First-principles data

At the DFT (PBEsol) level, a single W atom adsorbed on a pseudomorphic Ti bilayer on Ta(110) (remark: the program warned about an electronic state; the added element's arrangement is assumed) shows a distance to the nearest Ti atom (at the easiest hop's saddle) of 2.30 Å, a height above the clean surface's outermost atom (at the easiest hop's saddle) of 1.63 Å and a magnitude of its Hirshfeld spin moment (at the easiest hop's saddle) of 0.00 μB.
At the rev-vdW-DF2 level, a single Sn adatom on a clean TiN(111) slab terminated by Ti (remark: the program warned about an electronic state) shows a distance to the nearest Ti atom (at its lowest site) of 2.83 Å, a height above the clean surface's outermost atom (at its lowest site) of 2.25 Å, a Bader charge (at its lowest site) of -0.69 e and a magnitude of its Hirshfeld spin moment (at its lowest site) of 0.05 μB.